Computed values

## HCl adsorbed on Al/Ru-terminated RuAl(110)
optB88-vdW//rev-vdW-DF2 results
remark: the same calculation in rev-vdW-DF2 missed its lab check on binding energies
harmonic free energy of adsorption at 10 Pa (200 °C): 0.58 eV
harmonic free energy of adsorption at 10 Pa (300 °C): 0.78 eV
harmonic free energy of adsorption at 10 Pa (400 °C): 0.98 eV